First-principles data

a mean-field microkinetic model on rev-vdW-DF2 (worse than guessing on published processes) gives thermal ALD of iridium on Ir(111) with IrH(PF₃)₄ as the precursor and 1,3-cyclohexadiene as the co-reactant (doses: 10 Pa for 2 s then 100 Pa for 10 s, with 5 s purges, chd: 1,3-cyclohexadiene) (remark: this model missed its lab check; no growth of Ir; that may be false, as this functional puts deposition too far uphill) a net Ir growth per cycle (200 °C) of 0.00 atoms/nm².